Simulation summary

Q: What does ωB97M-V//ωB97X-D3(BJ) give for loss of Cl⁺ from gas-phase GeCl2(OH2)⁺ leaving neutral GeCl(OH2) (remark: not checked against measurements)?
A: The energy of dissociation at 0 K is 8.06 eV.